Computed values

BaZn2Si2O7 [Cmcm], neutral Zn vacancy, Zn-rich; DFT-r2SCAN; defect formation energy: 7.2 eV
D03 LaMg3, neutral missing magnesium atom, 8c site (0.25, 0.25, 0.25), under Mg-rich conditions; DFT-r2SCAN; defect formation energy: 1.0 eV
stannite-type Cu2FeGeSe4, neutral missing iron atom, iron chemical potential at its upper limit; DFT-r2SCAN; defect formation energy: 0.8 eV
yttrium tetraboride (YB4) [P4/mbm], neutral missing yttrium atom, yttrium chemical potential at its upper limit; DFT-r2SCAN; defect formation energy: 4.6 eV
ordered Sn0.75Ge0.25O2 [Immm], neutral missing oxygen atom, 4h site at (0, 0.2, 0.5), O-rich conditions; DFT-r2SCAN; defect formation energy: 4.0 eV
Al5C3N [P63/mmc], neutral missing aluminum atom, 4f (1/3, 2/3, z) with z = 0.05, Al-rich chemical potentials; DFT-r2SCAN; defect formation energy: 4.5 eV
Sr2CaZn [P4/mmm], neutral Zn vacancy, Zn-rich; DFT-r2SCAN; defect formation energy: 0.7 eV
D019 Fe3Ga, neutral missing iron atom, iron chemical potential at its upper limit; DFT-r2SCAN; defect formation energy: 1.4 eV
3R-WS2 [R3m], neutral W vacancy, W-rich; r2SCAN+rVV10; defect formation energy: 6.8 eV
Pr3CBr5 [P-1], neutral missing bromine atom, 2i, frac. coords. 0.36 0.98 0.79, μ_Br at the Br-rich limit; r2SCAN+rVV10; defect formation energy: 4.0 eV
Bi6O8S [R-3], neutral O vacancy, site 18f at 0.05 0.64 0.8, O-rich; DFT-r2SCAN; defect formation energy: 3.0 eV
LaFeN3 [P-1], neutral missing lanthanum atom, lanthanum chemical potential at its upper limit; DFT-r2SCAN; defect formation energy: 5.4 eV